CrPt4 (space group I4/m, No. 87)
functional: r2SCAN meta-GGA
remark: not the ground state
average DOS within approximately ±0.2 eV of the Fermi level: 1.305 states/eV per atom
spin polarization near EF: 43.83 %
maximum local spin moment: 3.215 μB

MnZnSi (space group I4/mmm)
functional: optB86b-vdW
average DOS within approximately ±0.2 eV of the Fermi level: 0.654 states/eV per atom
spin polarization near EF: -29.70 %
maximum local spin moment: 0.402 μB